crystal	space group	case	theory	result
rhombohedral Al4Bi2InSb3	R3m, no. 160	wavelength: 940, thickness: 800, diameter: 10, bias: 2.8, gap: HSE06, bands: hse06	HSE06, with r2SCAN's spin-orbit correction	calculated bandgap of the photodiode absorber 0.68 eV
SiAs3	R-3m	-	r²SCAN	total magnetic moment per atom 0.00 μB/atom